First-principles data

r2SCAN+SOC run on (010) ordered GaP0.5As0.5 surface (space group P21/m), t_film = 5.9 Å finished: VBM depth below vacuum = 5.07 eV
mBEEF run on CaFeRuSiP (space group Imm2) (remark: doubtful: it includes the strain energy of another functional's geometry) finished: energy relative to the composition-weighted average of CaFe2SiP and CaRu2SiP in their I4mm forms = 28.80 meV/atom
GGA-PBEsol run on (11-20) ordered Mg0.5Zn0.5S surface (space group P3m1), t_film = 5.8 Å finished: EA = 3.19 eV
r²SCAN run on (001) PtZrGe surface (space group Pnma), t_film = 3.8 Å finished: work function φ = 3.72 eV
MS0 run on Cu2ZnGeTe4 (space group I-4), Ag substituting for Zn, 1 in 5 finished: calculated gap between the highest occupied and lowest unoccupied levels = 0.000 eV
HSE run on Ni5Ge, (100) slab, ca. 11 Å thick, outermost nickel exchanged for cobalt (remark: doubtful) finished: work function φ = 3.96 eV
GGA-PBEsol run on RuV2Ti (space group F-43m) finished: elastic tensor component C44 = 50.18 GPa, Poisson's ratio (Hill) = 0.360, polycrystalline P-wave velocity = 6.266 km/s, polycrystalline shear wave velocity = 2.927 km/s, θD from the mean sound velocity = 411.8 K
r²SCAN run on WNb2Si6 (space group C222), neutral Nb vacancy, periodic cell with 36 atoms finished: mean radial displacement of the defect's first coordination shell (positive outward) = -0.091 Å, maximum change in position of a host atom = 0.164 Å
HSE run on (100) ZnLiKO2 surface (space group C2/m), t_film = 9.3 Å finished: calculated lowest direct bandgap = 2.814 eV
DD-PBE0 run on ordered PbSe0.375Te0.625 (space group P-4m2), neutral Te interstitial, periodic cell with 32 atoms (remark: doubtful: the step to a band edge, which was taken from another method's bands, may not hold here) finished: calculated widest DOS gap near the Fermi level EF = 0.614 eV, calculated gap between the highest occupied and lowest unoccupied levels = 0.614 eV
SCAN+rVV10 run on BiAuSbF12 (space group P1) finished: D(E) averaged from about 0.4 eV below to about 0.4 eV above EF = 0.169 states/eV per atom
r²SCAN run on RaI3Br (space group P1) finished: density ρ = 5.024 g/cm³, average nearest-neighbor distance = 3.077 Å, a-axis lattice constant = 6.072 Å, b lattice parameter = 8.506 Å, c = 9.498 Å, average I nearest-neighbor distance = 2.983 Å
MS1 run on (010) ScAsTe surface (space group Pnma), t_film = 5.8 Å finished: work function φ = 4.56 eV
AM05 run on Ga3Al4N7 (space group R3m) finished: calculated widest DOS gap near the Fermi level EF = 2.860 eV, calculated gap between the highest occupied and lowest unoccupied levels = 2.860 eV
GGA-PBEsol run on InPdCoHf (space group F-43m) finished: a-axis lattice constant = 6.339 Å
DD-RSH-CAM run on SnS2 (space group I41/amd), Ge substituting for S, sublattice concentration 1/16 (remark: doubtful) finished: net μ_spin per cell = 0.000 Bohr magnetons
HSE run on PtNb4 (space group Fmmm) finished: D(E) averaged from about 0.2 eV below to about 0.2 eV above EF = 0.915 states/eV per atom
rVV10 run on SeS (space group P212121), P substituting for S (site 2 of 2), sublattice concentration 1/16 finished: substitution energy E_sub = 0.73 eV
r²SCAN run on In4P2AsSb (space group Pmm2), O substituting for P (site 3 of 3), sublattice concentration 1/8 (remark: doubtful) finished: substitution energy E_sub = -0.88 eV
GGA-PBEsol run on VCrTlI6 (space group P312) finished: lowest ω_opt(Γ) (< 0 if imaginary) = 26.68 cm-1
r2SCAN+D3(BJ)-ATM run on Zn2CuPd (space group P4/mmm), Ag substituting for Pd, sublattice concentration 1/8 finished: substitution energy E_sub = 1.31 eV
GGA-PBEsol run on Al2Ta5TiC4 (space group P-3m1), neutral C vacancy (next to 3 Ta and 3 Ti), pure-element reservoirs, 48-atom supercell (remark: doubtful) finished: defect formation energy = 2.02 eV
MACE-MPA-0 (machine-learned potential) run on PdNi3PtLa (space group Imma) finished: K0 = 133 GPa
GGA-PBEsol run on CoIr2Ru (space group P4/mmm) finished: D(E) averaged from about 0.2 eV below to about 0.2 eV above EF = 1.118 states/eV per atom, ⟨vF⟩ = 4.409 10⁵ m/s, DOS spin polarization near EF = -6.93 %, Hill-averaged shear modulus GH = 212.2 GPa, VRH Young's modulus = 523.6 GPa, elastic tensor component C11 = 655.3 GPa